Calculated properties

According to r2SCAN+rVV10, C₈H₈Cl₂O₄S (P1̄) has an effective electron mass at 13° to the a direction of 4.7 mₑ, an effective mass mn* for electrons 11° away from [11̄1̄] of 8.4 mₑ and an effective mass mn* for electrons 26° away from [011̄] of 34 mₑ.
At the r2SCAN+rVV10 level, the potassium sodium tantalum sulfide KNa₂TaS₄ (Pmn2₁) shows a zz component of the K electric-field-gradient tensor in its principal axis system of 1.32 ×10²¹ V/m², an EFG asymmetry parameter η at the K site of 0.53, a size of the K NMR quadrupolar coupling CQ of 1.93 MHz, a highest zero-field quadrupole resonance frequency of the K nuclei of 1.01 MHz, a zz component of the Na electric-field-gradient tensor in its principal axis system of -1.24 ×10²¹ V/m² and an EFG asymmetry parameter η at the Na site of 0.15.
According to r2SCAN+rVV10, the cesium lithium gold antimonide CsLiAuSb (R3m) has a minimum Au–Sb interatomic distance of 2.76 Å, a minimum Li–Sb interatomic distance of 2.76 Å and a minimum Cs–Li interatomic distance of 3.33 Å.
At the r2SCAN level, Mn4CoIrSi2 (P-4m2) shows a Si 3p orbital occupancy per atom of 3.2 and a silicon 3p band centre (filled states only, Fermi level at zero) of -4.96 eV.
At the r2SCAN+rVV10 level, PdTe₂Se (P1̄) shows a NN Se–Se separation of 2.37 Å and a minimum Pd–Te interatomic distance of 2.65 Å.
At the r2SCAN level, La₂YRhAl₃Si₂ (Amm2) shows a C44 of 41.5 GPa, a C55 of 84.2 GPa and a C66 of 83.7 GPa.
According to r2SCAN, the palladium gallium antimonide PdGaSb (P4₂/mmc) has a size of the Ga NMR quadrupolar coupling CQ of 9.97 MHz, a highest zero-field quadrupole resonance frequency of the Ga nuclei of 4.98 MHz, a zz component of the Sb electric-field-gradient tensor in its principal axis system of 4.82 ×10²¹ V/m², an EFG asymmetry parameter η at the Sb site of 0.00, a size of the Sb NMR quadrupolar coupling CQ of 63.3 MHz and a highest zero-field quadrupole resonance frequency of the Sb nuclei of 19.0 MHz.
According to r2SCAN shifted to the HSE06 gap, AgAlSiO4 (R3c) has a photon energy hν at the 1 per micron onset of direct absorption of 5.37 eV, a calculated energy difference ΔE (absorption onset minus band gap) of 1.14 eV, a photon energy hν at the 10 per micron onset of direct absorption of 7.20 eV, an α at 589 nm (direct transitions only) of 0.00 per μm and a η_max of an ideal 0.5 μm thick solar cell (direct transitions only) of 0.0 %.
According to r2SCAN, the barium plutonium oxide Ba₂PuO₅ (C2/c) has a magnetization M of 0.00 Bohr magnetons per atom.
According to HSE06, CH₇ClCuN₂O₆ (Pnma) has a calculated band gap Eg of 4.13 eV.
According to r2SCAN, paraelectric barium aluminate has a C11 of 147 GPa, a C12 of 66.8 GPa, a C13 of 50.4 GPa, a C33 of 224 GPa and a C44 of 28.1 GPa.
At the r2SCAN level, Sc3Ir2In (P4/mmm) shows a cell volume per atom of 18.7 Å3/atom.
According to r2SCAN, LuAlO3 (Imma) has an E_form of -3.56 eV per atom.
At the r2SCAN+rVV10 level, Cs₃TeSe (P6̄) shows a cell volume per atom of 46.9 Å3/atom.
At the r2SCAN level, Fe₃RhPt₂ intermetallic (P4/mmm) shows a zz component of the Rh electric-field-gradient tensor in its principal axis system of 1.44 ×10²¹ V/m² and an EFG asymmetry parameter η at the Rh site of 0.00.
At the r2SCAN+rVV10 level, C₁₆H₁₄N₂O₆S₂ (P2₁/c) shows an E_form of -0.26 eV per atom.